Computed values

crystal & theory & remark & surface reaction energy ΔE, each adsorbate in its own cell [eV] \\
\hline
surface reaction MoO$_{2}$Cl$_{2}$(ads) + SiCl$_{3}$(ads) → MoO$_{2}$Cl(ads) + SiCl$_{4}$(ads) on Si-terminated Mo$_{5}$Si$_{3}$(110) & rev-vdW-DF2 & this method puts whole depositions too far uphill & 0.83 \\